tetragonal Cu4LuYO8 (space group I-4, #82); MGGAC; density of states within about 0.4 eV of the Fermi level 0.221 states/eV per atom; spin polarisation near the Fermi level 98.59 %; largest spin moment on one atom 0.369 μB
monoclinic Sc4PSe2S (space group P2/m, #10), Cl replacing S (Cl_S), sublattice concentration 1/4; PBEsol; density of states within about 0.4 eV of the Fermi level 0.466 states/eV per atom
hexagonal MoNbS2Se2 (space group P-6m2, #187), W replacing Mo (W_Mo), sublattice concentration 1/4; r2SCAN+D3(BJ) (remark: doubtful: the cells may differ in a second way, such as a distortion that only some of them made, so their differences needn't come from the stated change); density of states within about 0.4 eV of the Fermi level 0.432 states/eV per atom
tetragonal Ga2InCa5 (space group I4/mcm, #140); r2SCAN+D3(BJ); density of states within about 0.4 eV of the Fermi level 0.706 states/eV per atom
Ti2FeIr2CuAl2 (space group P-4m2), Zn substituting for Cu, 1 in 4; r2SCAN; density of states within about 0.4 eV of the Fermi level 0.383 states/eV per atom
monoclinic Cu7Ag2 (space group C2/m, #12), neutral interstitial N atom (N_i), 27 atoms/cell; r2SCAN+rVV10; density of states within about 0.4 eV of the Fermi level 0.276 states/eV per atom
L12 Cu3Au, Re replacing Au (Re_Au), sublattice concentration 1/8; LDA; density of states within about 0.4 eV of the Fermi level 0.373 states/eV per atom
tetragonal Pd3Pt12V (space group P4/mmm, #123), Au replacing Pt (Au_Pt) (site 3 of 5), 8.33% Au substitution; PBEsol; density of states within about 0.4 eV of the Fermi level 1.316 states/eV per atom